KAsO₂ [Pbcm, orthorhombic]; DFT (r2SCAN); elastic constant C11: 29.2 GPa; elastic constant C12: 10.6 GPa; elastic constant C13: 2.7 GPa; elastic constant C22: 55.2 GPa; elastic constant C23: 20.7 GPa; elastic constant C33: 111 GPa
CaTi₂O₅ [Cmcm, orthorhombic]; DFT (r2SCAN) (remark: elastically unstable); elastic constant C11: 159 GPa; elastic constant C12: 48.4 GPa; elastic constant C13: 86.0 GPa; elastic constant C22: 119 GPa; elastic constant C23: 56.2 GPa; elastic constant C33: 169 GPa
NiPt₃Ga [Cmcm, orthorhombic]; DFT (r2SCAN); elastic constant C11: 301 GPa; elastic constant C12: 191 GPa; elastic constant C13: 195 GPa; elastic constant C22: 283 GPa; elastic constant C23: 195 GPa; elastic constant C33: 303 GPa
MoPd₆Cu [P4/mmm, tetragonal]; DFT (r2SCAN); elastic constant C11: 261 GPa; elastic constant C12: 171 GPa; elastic constant C13: 164 GPa; elastic constant C33: 250 GPa; elastic constant C44: 107 GPa; elastic constant C66: 101 GPa